Calculations on Ta2TiSi2C5 [P3m1, #156] (5 GPa) with OFR2 yield a N(E) within ~0.2 eV of E_F of 0.341 states/eV per atom. Calculations on Pt3Te2 [R32, #155] (+1.5% (11-20) biaxial strain, out-of-plane dimension fixed) with mBEEF yield a N(E) within ~0.2 eV of E_F of 0.331 states/eV per atom. Calculations on W2Ru7Ir [P3m1, #156] with PBEsol+SOC yield a N(E) within ~0.2 eV of E_F of 0.844 states/eV per atom. With DFT (r2SCAN), we obtain for YGaSn [P6/mmm] a N(E) within ~0.2 eV of E_F of 0.417 states/eV per atom. With r2SCAN+rVV10, we obtain for TiCu3 [Pm-3m, #221] (same cell size and shape as TiPd3) a N(E) within ~0.2 eV of E_F of 1.248 states/eV per atom, an average Fermi velocity of 2.643 10⁵ m/s, a spin polarization P close to the Fermi level of 46.51 % and a largest single-site spin moment (m_max) of 1.130 μB. Calculations on ZrNi7 [P-6m2, #187] (same cell size and shape as NbNi7) with DFT (LDA) yield a N(E) within ~0.2 eV of E_F of 1.580 states/eV per atom, a spin polarization P close to the Fermi level of -31.84 % and a largest single-site spin moment (m_max) of 0.223 μB. Calculations on Zr2PdCu [P4/mmm, #123] (+2% [110] uniaxial strain, lateral dimensions fixed) with DFT (PBEsol) yield a N(E) within ~0.2 eV of E_F of 1.081 states/eV per atom, an average Fermi velocity of 3.412 10⁵ m/s, a strain energy per atom of 3.996 meV atom⁻¹ and a uniaxial stress σ (positive in tension) of 3.725 GPa. With DFT (PBEsol), we obtain for CdAg3 [P6_3/mmc, #194] (under biaxial strain of -1.5% in the (0001) plane) a N(E) within ~0.2 eV of E_F of 0.238 states/eV per atom, a strain energy per atom of 3.850 meV atom⁻¹ and a mean in-plane stress σ_∥ (positive = tensile) of -2.808 GPa. With hybrid DFT (HSE06), we obtain for Hf2NbSi2Ge [Cmmm, #65] (remark: doubtful) a N(E) within ~0.2 eV of E_F of 0.418 states/eV per atom. Calculations on Zr5MoCu2 [I4/mmm, #139] with DFT (r2SCAN) yield a N(E) within ~0.2 eV of E_F of 1.121 states/eV per atom. With rev-vdW-DF2, we obtain for Nb2VSe4Te2 [P3m1, #156] a N(E) within ~0.2 eV of E_F of 0.884 states/eV per atom, a spin polarization P close to the Fermi level of 1.62 % and a largest single-site spin moment (m_max) of 0.819 μB. With DFT (r2SCAN), we obtain for Ca2Ag5Al2 [P4/mmm] (remark: doubtful) a N(E) within ~0.2 eV of E_F of 0.454 states/eV per atom. With rev-vdW-DF2, we obtain for Zr3Te2 [I4/mmm, #139] (under biaxial strain of +3% in the (001) plane) a N(E) within ~0.2 eV of E_F of 0.615 states/eV per atom, a strain energy per atom of 24.88 meV atom⁻¹ and a mean in-plane stress σ_∥ (positive = tensile) of 5.220 GPa. With r2SCAN+SOC, we obtain for Nb5Cd [Cmmm, #65] a N(E) within ~0.2 eV of E_F of 0.900 states/eV per atom. With DFT (r2SCAN), we obtain for orthorhombic perovskite SrMoO3 [Imma, #74] (remark: doubtful) a N(E) within ~0.2 eV of E_F of 0.402 states/eV per atom. Calculations on HgGeBi2 [I-42d, #122] (+0.8% [110] uniaxial strain) with DFT (PBEsol) yield a N(E) within ~0.2 eV of E_F of 0.188 states/eV per atom, a strain energy per atom of 0.260 meV atom⁻¹ and a uniaxial stress σ (positive in tension) of 0.304 GPa. Calculations on FePdS2 [P-6m2, #187] with OFR2 yield a N(E) within ~0.2 eV of E_F of 0.815 states/eV per atom, an average Fermi velocity of 2.577 10⁵ m/s, a spin polarization P close to the Fermi level of -26.06 % and a largest single-site spin moment (m_max) of 1.186 μB. Calculations on Ir2CoAl2 [I4/mmm, #139] with DFT (PBEsol) yield a N(E) within ~0.2 eV of E_F of 1.138 states/eV per atom, a spin polarization P close to the Fermi level of -62.74 % and a largest single-site spin moment (m_max) of 1.764 μB. With revTPSS, we obtain for PtTe2 [P-3m1] (+1% biaxial strain in the (0001) plane) a N(E) within ~0.2 eV of E_F of 0.420 states/eV per atom, a strain energy per atom of 2.353 meV atom⁻¹ and a mean in-plane stress σ_∥ (positive = tensile) of 1.505 GPa. With r2SCAN+rVV10, we obtain for Ag2Bi2SeS5 [Cm, #8] (3 GPa) (remark: doubtful: the average over energy may be far from the value at the Fermi level itself, and can even change the other way) a N(E) within ~0.2 eV of E_F of 0.454 states/eV per atom. With HSE12, we obtain for W2Ru5Al [Amm2, #38] (same cell size and shape as W2Ru5Co) a N(E) within ~0.2 eV of E_F of 0.395 states/eV per atom. Calculations on CdCuZn2O4 [P2/m] with DFT (PBEsol) yield a N(E) within ~0.2 eV of E_F of 0.460 states/eV per atom. Calculations on rhombohedral SmOF with DFT (PBEsol) yield a N(E) within ~0.2 eV of E_F of 2.122 states/eV per atom, a spin polarization P close to the Fermi level of 100 % and a largest single-site spin moment (m_max) of 4.996 μB. Calculations on Hf2VSSe5 [P3m1, #156] with MS2 yield a N(E) within ~0.2 eV of E_F of 0.259 states/eV per atom, a spin polarization P close to the Fermi level of 64.29 % and a largest single-site spin moment (m_max) of 1.452 μB. With DFT (r2SCAN), we obtain for TiRu3 [Imm2, #44] (same cell size and shape as CrRu3) a N(E) within ~0.2 eV of E_F of 0.855 states/eV per atom and an average Fermi velocity of 4.199 10⁵ m/s. With r2SCAN-L, we obtain for VFeCo6 [P-6m2, #187] (remark: doubtful) a N(E) within ~0.2 eV of E_F of 1.014 states/eV per atom, a spin polarization P close to the Fermi level of -59.16 % and a largest single-site spin moment (m_max) of 2.395 μB. With DFT (PBEsol), we obtain for Zn3Sb2 [C2/m] (-2.4% biaxial strain in the (010) plane) a N(E) within ~0.2 eV of E_F of 0.059 states/eV per atom, a strain energy per atom of 9.085 meV atom⁻¹ and a mean in-plane stress σ_∥ (positive = tensile) of -2.392 GPa. With hybrid DFT (HSE06), we obtain for Ag5Li3 [P4/mmm, #123] (under biaxial strain of +0.5% in the (110) plane) a N(E) within ~0.2 eV of E_F of 0.282 states/eV per atom. With DFT (LDA), we obtain for ZrTiSe4 [P2/m, #10] (under biaxial strain of -1% in the (001) plane) a N(E) within ~0.2 eV of E_F of 0.244 states/eV per atom, a strain energy per atom of 1.380 meV atom⁻¹ and a mean in-plane stress σ_∥ (positive = tensile) of -0.994 GPa. With TM, we obtain for Ag2Se3 [Immm] a N(E) within ~0.2 eV of E_F of 0.354 states/eV per atom. Calculations on Ni2In3 [P-3m1, #164] with hybrid DFT (HSE06) yield a N(E) within ~0.2 eV of E_F of 0.262 states/eV per atom. With BLYP, we obtain for TiRh2Al [P4/mmm, #123] a N(E) within ~0.2 eV of E_F of 0.744 states/eV per atom and an average Fermi velocity of 3.057 10⁵ m/s.